Computed values

## the reaction CH2NC* + O* → CHNC* + OH* on Co(0001)
harmonic transition-state theory on RPBE//rev-vdW-DF2 results
base-10 logarithm of the per-site forward rate constant in s⁻¹ at 200 °C and unit coverages: -1.5
base-10 logarithm of the per-site forward rate constant in s⁻¹ at 300 °C and unit coverages: 1.0
base-10 logarithm of the per-site forward rate constant in s⁻¹ at 400 °C and unit coverages: 2.7
log10 of the reverse rate constant in s⁻¹ at 300 °C, per site at unit coverages: 5.6

## MoO$_{2}$(NH$_{2}$)Cl*-to-MoO$_{2}$(HCl)(NH)* conversion on Mo/N-terminated beta-Mo$_{2}$N(001)
harmonic transition-state theory on rev-vdW-DF2 results
remark: this method missed its lab check on barriers; the program warned about an electronic state; probably too high; no saddle, and the path may rise further
log₁₀ of the forward rate constant k$_{f}$ (s⁻¹) at 200 °C: -12.5
log₁₀ of the forward rate constant k$_{f}$ (s⁻¹) at 300 °C: -7.7
log₁₀ of the forward rate constant k$_{f}$ (s⁻¹) at 400 °C: -4.3
log₁₀ of the backward rate constant k$_{b}$ (s⁻¹) at 300 °C: 13.0

## reaction CH$_{3}$NCHC(CH$_{2}$)OH(a) → CH$_{3}$NCHC(CH$_{2}$)O(a) + H(a) on δ-Ni$_{2}$Si(100), Ni termination, b < a < c axis convention
harmonic transition-state theory on rev-vdW-DF2 results
remark: this method missed its lab check on barriers
log₁₀ of the forward rate constant k$_{f}$ (s⁻¹) at 200 °C: 5.4
log₁₀ of the forward rate constant k$_{f}$ (s⁻¹) at 300 °C: 6.6
log₁₀ of the forward rate constant k$_{f}$ (s⁻¹) at 400 °C: 7.5
log10 of the reverse rate constant in s⁻¹ at 300 °C, per site at unit coverages: 3.6
common logarithm of the reaction probability per molecule striking the surface from the gas at 300 °C: 0.0

## the reaction C2H2* → 2 CH* on Rh(111) precovered with 4.0 I per nm², 1.01 nm² cell
harmonic transition-state theory on r2SCAN+rVV10//rev-vdW-DF2 results
remark: the same calculation in rev-vdW-DF2 missed its lab check on clean surfaces' barriers; only an estimate, as no saddle converged; the slab's lower magnetic state isn't used
log₁₀ of the forward rate constant k$_{f}$ (s⁻¹) at 200 °C: 8.3
log₁₀ of the forward rate constant k$_{f}$ (s⁻¹) at 300 °C: 9.1
log₁₀ of the forward rate constant k$_{f}$ (s⁻¹) at 400 °C: 9.6
log10 of the reverse rate constant in s⁻¹ at 300 °C, per site at unit coverages: 3.8